Compound; System; Theory; Remark; Theoretical intrinsic coercivity from the steepest slope of the polarization-reversal path, forward [MV/cm]; Intrinsic switching field from the maximum slope of the energy path, backward [MV/cm]
polar o-ZrO2 with 6.25% of the cations replaced by Er and 1.56% of the O sites left vacant as compensation; (001) film, -2% biaxial strain, Zr30Er2O63 SQS cell, homogeneous polarization switching via the tetragonal phase; DFT-r2SCAN; "the same calculation in r2SCAN+rVV10 missed its lab check; real films switch at far lower fields"; 7.6; 5.9
Si-doped polar orthorhombic Hf0.25Zr0.75O2 (Pca2₁) with Si on 3.12% of cation sites; unstressed, one Zr24Hf7SiO64 SQS, uniform polarization inversion, SA-type oxygen displacement across the cation planes, Pbcm structure on the path; DFT-PBEsol; "the same calculation in r2SCAN+rVV10 missed its lab check; real films switch at far lower fields"; 17.4; 17.0
ZrO2 (polar orthorhombic, No. 29) doped with Sr and W on 6.25% and 6.25% of the cation sites respectively; zero stress, single Zr28Sr2W2O64 SQS, homogeneous polarization switching via the tetragonal phase; r2SCAN+rVV10; "this method missed its lab check; probably an upper bound; real films switch at far lower fields"; 5.1; 6.1
wurtzite Al0.67Sc0.33N with 4.17% of the anions replaced by As; fully relaxed, one Al32Sc16N46As2 SQS, uniform switching through the layered hexagonal (P6_3/mmc) structure; DFT-r2SCAN; "the same calculation in r2SCAN+rVV10 missed its lab check; real films switch at far lower fields"; 31.2; 32.4
polar o-HfO2 with 6.25% of the cations replaced by Nd and 1.56% of the O sites left vacant as compensation; (001) film, -2% biaxial strain, Hf30Nd2O63 SQS cell, homogeneous polarization switching via the tetragonal phase; DFT-PBEsol; "the same calculation in r2SCAN+rVV10 missed its lab check; the tetragonal structure is distorted; real films switch at far lower fields"; 21.9; 12.4
polar o-ZrO2 with 3.12% of the cations replaced by Zn and 1.56% of the O sites left vacant as compensation; -2% biaxially strained (111) film, disorder represented by a single Zr31ZnO63 SQS, concerted polarization flip, polar and spacer layers exchanging roles; DFT (LDA); "the same calculation in r2SCAN+rVV10 missed its lab check; real films switch at far lower fields"; 10.0; 7.7
Hf0.5Zr0.5O2 (polar orthorhombic, No. 29) doped with La and W on 6.25% and 3.12% of the cation sites respectively; zero stress, single Zr15Hf14La2WO64 SQS, homogeneous polarization switching via the tetragonal phase; DFT (LDA); "the same calculation in r2SCAN+rVV10 missed its lab check; real films switch at far lower fields"; 16.0; 13.8
polar orthorhombic (Pca21) ZrO2 with La on 3.12% of the cation sites and Cl on 1.56% of the anion sites; zero stress, single Zr31LaO63Cl SQS, homogeneous polarization switching via the tetragonal phase; DFT-r2SCAN; "the same calculation in r2SCAN+rVV10 missed its lab check; real films switch at far lower fields"; 11.1; 9.8
polar o-Hf0.5Zr0.5O2 with 6.25% of the cations replaced by Er and 1.56% of the O sites left vacant as compensation; (001) layer under equibiaxial strain of -2%, one Hf15Zr15Er2O63 special quasi-random cell, domain-wall-free switching through Pbcm with oxygen displaced across the cation layers; DFT-r2SCAN; "the same calculation in r2SCAN+rVV10 missed its lab check; real films switch at far lower fields"; 19.0; 18.2
wurtzite AlN with Mg on 16.7% of the cation sites and Si on 16.7% of the cation sites; (0001) film at 0% biaxial strain, one quasi-random Al32Mg8Si8N48 cell, uniform polarization reversal through the layered hexagonal structure; DFT-r2SCAN; "the same calculation in r2SCAN+rVV10 missed its lab check; real films switch at far lower fields"; 39.3; 39.4
polar o-HfO2 with 6.25% of the cations replaced by Sc and 1.56% of the O sites left vacant as compensation; +1% biaxially strained (111) film, disorder represented by a single Hf30Sc2O63 SQS, concerted polarization flip, polar and spacer layers exchanging roles; DFT-PBEsol; "the same calculation in r2SCAN+rVV10 missed its lab check; another path to the same state is lower; real films switch at far lower fields"; 17.0; 15.6
wurtzite GaN with Be on 25% of the cation sites and Hf on 25% of the cation sites; stress-free, one quasi-random Ga24Be12Hf12N48 cell, uniform polarization reversal through the layered hexagonal structure; DFT (LDA); "the same calculation in r2SCAN+rVV10 missed its lab check; real films switch at far lower fields"; 23.9; 20.0
polar o-HfO2 with 6.25% of the cations replaced by Gd and 1.56% of the O sites left vacant as compensation; -2% biaxially strained (111) film, disorder represented by a single Hf30Gd2O63 SQS, concerted polarization flip, polar and spacer layers exchanging roles; DFT-r2SCAN; "the same calculation in r2SCAN+rVV10 missed its lab check; real films switch at far lower fields"; 7.6; 9.6
lithium- and titanium-codoped wurtzite GaN, with 12.5% and 25% of cation sites occupied, respectively; fully relaxed, one Ga30Ti12Li6N48 SQS, uniform switching through the layered hexagonal (P6_3/mmc) structure; r2SCAN+rVV10; "this method missed its lab check; real films switch at far lower fields"; 15.7; 18.1
Sn-doped polar orthorhombic HfO2 (Pca2₁) with Sn on 6.25% of cation sites; 0% biaxially strained (111) film, disorder represented by a single Hf30Sn2O64 SQS, concerted polarization flip, polar and spacer layers exchanging roles; r2SCAN+rVV10; "this method missed its lab check; real films switch at far lower fields"; 14.1; 14.1
HfO2 (polar orthorhombic, No. 29) doped with Sr and Mo on 3.12% and 3.12% of the cation sites respectively; zero external stress, one special quasi-random Hf30SrMoO64 cell, domain-wall-free switching with interchange of the spacer and polar layers; DFT-PBEsol; "the same calculation in r2SCAN+rVV10 missed its lab check; another path to the same state is lower; real films switch at far lower fields"; 11.6; 12.2
wurtzite ZnO with 16.7% Ca on the cation sublattice; fully relaxed, one Zn40Ca8O48 SQS, uniform switching through the layered hexagonal (P6_3/mmc) structure; r2SCAN+rVV10; "this method missed its lab check; real films switch at far lower fields"; 13.1; 13.3
beryllium- and germanium-codoped wurtzite GaN, with 25% and 25% of cation sites occupied, respectively; fully relaxed, one Ga24Be12Ge12N48 SQS, uniform switching through the layered hexagonal (P6_3/mmc) structure; DFT-PBEsol; "the same calculation in r2SCAN+rVV10 missed its lab check; real films switch at far lower fields"; 37.5; 37.8
magnesium- and silicon-codoped wurtzite GaN, with 8.33% and 8.33% of cation sites occupied, respectively; biaxially strained (+2%) (0001) film, single Ga40Mg4Si4N48 SQS, coherent polarization reversal through the layered hexagonal phase; DFT-PBEsol; "the same calculation in r2SCAN+rVV10 missed its lab check; real films switch at far lower fields"; 34.2; 33.2
HfO2 (polar orthorhombic, No. 29) doped with Sr and W on 3.12% and 3.12% of the cation sites respectively; zero external stress, one special quasi-random Hf30SrWO64 cell, domain-wall-free switching with interchange of the spacer and polar layers; r2SCAN+rVV10; "this method missed its lab check; another path to the same state is lower; real films switch at far lower fields"; 11.4; 12.8
wurtzite Al0.67Sc0.33N with 8.33% Hf on the cation sublattice and 8.33% C on the anion sublattice; fully relaxed, one Al28Sc16Hf4C4N44 SQS, uniform switching through the layered hexagonal (P6_3/mmc) structure; DFT-PBEsol; "the same calculation in r2SCAN+rVV10 missed its lab check; real films switch at far lower fields"; 6.5; 4.8
ZrO2 (polar orthorhombic, No. 29) doped with Sc and V on 6.25% and 6.25% of the cation sites respectively; zero stress, single Zr28Sc2V2O64 SQS, homogeneous polarization switching via the tetragonal phase; DFT-PBEsol; "the same calculation in r2SCAN+rVV10 missed its lab check; real films switch at far lower fields"; 7.8; 7.6
polar o-HfO2 with 6.25% of the cations replaced by Y and 1.56% of the O sites left vacant as compensation; (111) layer under equibiaxial strain of +1%, one Hf30Y2O63 special quasi-random cell, domain-wall-free switching through Pbcm with oxygen displaced across the cation layers; DFT-r2SCAN; "the same calculation in r2SCAN+rVV10 missed its lab check; real films switch at far lower fields"; 20.0; 19.5
wurtzite Al0.67Sc0.33N with 8.33% Zn on the cation sublattice and 8.33% O on the anion sublattice; fully relaxed, one Al28Sc16Zn4N44O4 SQS, uniform switching through the layered hexagonal (P6_3/mmc) structure; DFT (LDA); "the same calculation in r2SCAN+rVV10 missed its lab check; real films switch at far lower fields"; 8.6; 7.3
polar orthorhombic (Pca21) Hf0.75Zr0.25O2 with Si on 3.12% of the cation sites; stress-free, one quasi-random Hf23Zr8SiO64 cell, uniform polarization reversal through the tetragonal structure; DFT (LDA); "the same calculation in r2SCAN+rVV10 missed its lab check; the tetragonal structure is distorted; real films switch at far lower fields"; 13.6; 12.1
strontium- and tin-codoped wurtzite AlN, with 25% and 25% of cation sites occupied, respectively; fully relaxed, one Al24Sr12Sn12N48 SQS, uniform switching through the layered hexagonal (P6_3/mmc) structure; r2SCAN+rVV10; "this method missed its lab check; real films switch at far lower fields"; 38.0; 32.4
polar o-Hf0.5Zr0.5O2 with 6.25% of the cations replaced by Mg and 3.12% of the O sites left vacant as compensation; (001) layer under equibiaxial strain of 0%, one Hf15Zr15Mg2O62 special quasi-random cell, domain-wall-free switching through Pbcm with oxygen displaced across the cation layers; DFT (LDA); "the same calculation in r2SCAN+rVV10 missed its lab check; real films switch at far lower fields"; 22.7; 14.6
wurtzite AlN with Mg on 16.7% of the cation sites and Hf on 16.7% of the cation sites; (0001) film at -1% biaxial strain, one quasi-random Al32Mg8Hf8N48 cell, uniform polarization reversal through the layered hexagonal structure; DFT-r2SCAN; "the same calculation in r2SCAN+rVV10 missed its lab check; real films switch at far lower fields"; 28.7; 28.3
nitrogen-doped polar orthorhombic ZrO2 (space group Pca2_1), N on 3.12% of anion sites, compensating V_O on 1.56% of O sites; (001) film, biaxial strain of 0%, Zr32O61N2 cell, uniform switching where the spacer layers take over the polar role and vice versa; DFT-r2SCAN; "the same calculation in r2SCAN+rVV10 missed its lab check; real films switch at far lower fields"; 8.6; 4.6
polar orthorhombic (Pca21) HfO2 with La on 3.12% of the cation sites and H on 1.56% of the anion sites; zero stress, single Hf31LaO63H SQS, homogeneous polarization switching via the tetragonal phase; DFT-PBEsol; "the same calculation in r2SCAN+rVV10 missed its lab check; real films switch at far lower fields"; 18.0; 16.6
Se-substituted polar orthorhombic Hf0.5Zr0.5O2 (Pca2_1) with Se on 3.12% of the anion sites; unstressed, one Hf16Zr16O62Se2 SQS, uniform polarization inversion, SA-type oxygen displacement across the cation planes, Pbcm structure on the path; DFT-r2SCAN; "the same calculation in r2SCAN+rVV10 missed its lab check; real films switch at far lower fields"; 12.2; 12.3
polar o-ZrO2 with 6.25% of the cations replaced by Lu and 1.56% of the O sites left vacant as compensation; (001) layer under equibiaxial strain of 0%, one Zr30Lu2O63 special quasi-random cell, domain-wall-free switching through Pbcm with oxygen displaced across the cation layers; DFT-PBEsol; "the same calculation in r2SCAN+rVV10 missed its lab check; real films switch at far lower fields"; 15.9; 15.3